compound  symmetry  method  E_f [eV per atom]
Pt6La5Ca  Immm  r²SCAN  -1.14
Cs3O3N  I4cm  r²SCAN  -1.04
IrNi4Zr  F-43m  r²SCAN  -0.39
Mg3RhPd2  P-3m1  r²SCAN  -0.67
YbNa4Si2Te6  C2  r²SCAN+rVV10  -0.92
MnAg2Cs3Cl8  P-3m1  r²SCAN+U+rVV10  -1.52
Zn2Pd3  P4/mmm  r²SCAN  -0.50
SrAg2ZnF6  P21/c  r²SCAN  -2.46
ThCN  C2/m  r²SCAN  -1.14
In3Ti2Hf4N3  C2/c  r²SCAN  -1.15
Ni5ScB2  Immm  r²SCAN  -0.44
YPbCsBr6  P312  r²SCAN+rVV10  -1.75
RhZnCa2O6  P21/c  r²SCAN  -1.91
GaY2P  Cmcm  r²SCAN  -1.31
AsSe2  C2/m  r²SCAN+rVV10  -0.08
Au5BaGe2  Immm  r²SCAN  -0.34
Pb4AgCs3  Pmmn  r²SCAN  -0.34
AuZrMg  P63/mmc  r²SCAN  -0.51
PuCdBa2S5  Cmc21  r²SCAN+rVV10  -1.91
In3AgY3  C2/m  r²SCAN  -0.56
Ni4NbAs2  P42/mnm  r²SCAN  -0.34
MnSrBaSe3  Cmcm  r²SCAN+rVV10  -1.88
YbZr2H7  I4mm  r²SCAN  -0.64
Ni2Ti  I4/mmm  r²SCAN  -0.38